[r2SCAN meta-GGA] orthorhombic La2CrN3 (Immm): formation energy per atom = -1.26 eV/atom
[DFT (PBE)] tetragonal EuTa2O6 (P4/mmm): G = 89.3 GPa, Young's modulus (Y) = 233 GPa
[HSE06 hybrid DFT] orthorhombic CsRbHgCl4 (Ama2): computed minimum vertical gap between the valence and conduction bands = 4.44 eV
[r2SCAN+U] monoclinic LiNi3NbO6 (C2): formation energy per atom = -1.91 eV/atom